Computed values

1. CuO12Sr4W2Zn (space group #83): r²SCAN electron eff. mass (ab plane) 0.58 m₀
2. Ge2PdRuSr (space group #119): r²SCAN average Bader volume of Sr 18.1 Å³, average Bader volume of Ru 20.1 Å³, average Bader volume of Pd 19.6 Å³, average Bader volume of Ge 19.6 Å³
3. C15H12N2O2 (space group P21): r²SCAN+rVV10 number of 2p electrons per nitrogen atom in filled states 3.2, occupied N 2p band center relative to the valence band maximum -5.29 eV
4. Fe2Li2O5Ti (space group #1): r²SCAN+U VB1–VB2 splitting in the spin channel of the VBM 0.06 eV